Simulation summary

(2×1) Si(100) with Br on every dimer atom, one each, removal of one surface atom as SiBr(g), surface unit cell of 1.18 nm² by HSE06//r2SCAN+rVV10 (remark: not checked against measurements; an upper bound) -> E_rem, lowest value among the sites found, any ligands sourced from the surface 5.89 eV
Ge(110):H with one H on every top-layer Ge atom, plus 4.4 adsorbed H per nm², removal of one surface atom as GeH2(g), surface unit cell of 1.36 nm² by RPBE//r2SCAN+rVV10 (remark: not checked against measurements; a rebuilt layer, which a real surface needn't reach; an upper bound) -> E_rem, lowest value among the sites found, any ligands sourced from the surface 1.58 eV
H-covered 4H-SiC(0001) face (H:Si = 1:1 in the top layer) after 9.2 H per nm² are replaced by I, removal of one surface atom as SiI4(g), surface unit cell of 0.98 nm² by RPBE//r2SCAN+rVV10 (remark: not checked against measurements; a rebuilt layer, which a real surface needn't reach; an upper bound; on the hexagonally stacked one of this polytype's two terraces) -> E_rem, lowest value among the sites found, any ligands sourced from the surface -0.38 eV